Calculated properties

PBEsol run on Ga6HgAg3Ba2 (P-6m2, hexagonal) (remark: doubtful) finished: ΔH_mix relative to BaAg2Ga3 (P6/mmm) and BaHg2Ga3 (P6/mmm) = -2.295 meV/atom